Computed values

According to scalar-relativistic r2SCAN, a pair of neutral Be and Zn atoms in vacuum (lowest-energy state found, separate α and β spatial orbitals) has a net number of unpaired electrons at 0.35 Å of 2, a net number of unpaired electrons at 0.4 Å of 2, a net number of unpaired electrons at 0.45 Å of 2, a net number of unpaired electrons at 0.5 Å of 2, a net number of unpaired electrons at 0.6 Å of 2 and a net number of unpaired electrons at 0.7 Å of 2.

According to LAK, ScGe$_{2}$ (Cmcm) (remark: not checked against measurements) has a spin-summed Fermi surface area of 23.7 Å⁻², a Fermi velocity averaged over the Fermi surface of 8.40 ×10⁵ m/s and a density of states at the Fermi level of 0.355 states/(eV atom).

At the HSE level, the Ni$_{Si}$ defect in diamond cubic Si (Fd$\bar{3}$m) (charge +1, spin 1/2, about C3v symmetry, nucleus: Si with 4 Si at 2.35 to 2.37 Å, 5.99 Å from the atom with the most spin, mean of 3 alike) (remark: sensitive to the k-mesh; the isotropic part lacks core polarization) shows a ²⁹Si isotropic hyperfine coupling constant of -4.97 MHz and a ²⁹Si anisotropic HFCC A$_{aniso}$ (A∥ = A$_{iso}$ + 2A_aniso) of -1.49 MHz.

According to RPBE, Ru (P6$_{3}$/mmc) (under uniaxial strain perpendicular to (11$\bar{2}$0), in-plane lattice parameters fixed) (remark: not checked against measurements; in r2SCAN an instability sets in before the peak) has a uniaxial-strain ideal strength σ$_{ideal}$ at the first Cauchy stress maximum of 39.3 GPa and an ε$_{eng}$ at peak tensile stress of 18 %.

According to LC-ωPBE-D3(BJ)/SMD//B3LYP-D4, Sn-O scission by H$_{3}$PO$_{4}$(aq) in Sn(CH$_{3}$)(OH)$_{2}$-OSn(OH)$_{2}$CH$_{3}$ (Sn-oxo resist cluster model) (3 additional explicit waters, etchant concentration 1 mol/L, via initial coordination of the entering group to the metal) (remark: this method missed its lab check; includes the metal's uptake of water; the metal may hold too few waters; forms with a further bridge, which can be much lower, were left out) has a Gibbs free energy of association of the separated reactants into the reactant complex at 25 °C of -22.5 kJ mol⁻¹, a Gibbs energy change at 25 °C from the separated reactants to the first intermediate (bond uncleaved, metal bearing a new group other than water) of -24.7 kJ mol⁻¹, a G(TS2, 3 H transfers) − G(separated reactants) at 25 °C of -18.8 kJ mol⁻¹, a relative Gibbs energy ΔG of INT2 (bond uncleaved, incoming non-water group bound to the metal, 25 °C, separated reactants as zero) of -39.5 kJ mol⁻¹ and a product-complex free energy at 25 °C, referenced to the free reactants of -34.0 kJ mol⁻¹.

According to LAK on r2SCAN geometries, an O atom (bonded to 4 Zn at 1.92 to 2.01 Å) in amorphous ternary oxide containing indium and zinc in a mole ratio of 1 to 3 (defect-free, melt-quenched sample 1) (remark: such values missed their lab check; a learned potential made the glass) has an oxygen-17 quadrupolar coupling C_Q of 1.57 MHz.

At the r2SCAN+rVV10 level, monoclinic Hf$_{0.5}$Zr$_{0.5}$O$_{2}$, space group P21/c (on a (111) polar-phase template at +1% epitaxial strain, in its own energetically favored orientation, one Hf$_{16}$Zr$_{16}$O$_{64}$ quasirandom configuration) (remark: not checked against measurements) shows a mean static relative permittivity at constant strain of 19.7, a static relative permittivity perpendicular to the film plane, strain held fixed, long axis inclined about 55° and twofold axis about 55° to the normal, the normal within the obtuse monoclinic angle of 20.9, an orientationally averaged ε$_{∞}$ of 4.91, a smallest principal static relative permittivity, strain-clamped of 17.2, an ε$_{2}$^S (static, ε$_{1}$^S ≤ ε$_{2}$^S ≤ ε$_{3}$^S, principal values) of 20.4 and a largest eigenvalue of the static dielectric tensor at fixed strain of 21.6.

According to RPBE ΔSCF on r2SCAN+rVV10 geometries, a surface Mo atom (bonded to H, O and 10 Mo, and to S of the adsorbate; 1.1 Å below the adsorbate-free surface's top heavy atom) beside reacted EtSH (split into C2H5S (on Mo) and H (on Mo)) on O-covered Mo(110) (0.50 ML, threefold sites, 2×1) (coverage = 0.89/nm2) (remark: its lab check passed, but had no case like this; other products may be lower) has a binding energy of the Mo 3d5/2 photoemission line (zero at the Fermi level, calibrated using one measured line) of 228.10 eV and a XPS chemical shift of Mo 3d5/2 from the substrate component of 0.21 eV.